Simulation summary

compound  space group  case  method  remark  on-site force constant of Ca (softest direction) [eV/Å²]  on-site force constant of Ca (intermediate direction) [eV/Å²]  on-site force constant of Ca (stiffest direction) [eV/Å²]
C  Fd-3m  Ca on C's site, charge +2, 2 unpaired electrons  r2SCAN  rough, as its spin state depends on the k-points  20.3  20.4  23.6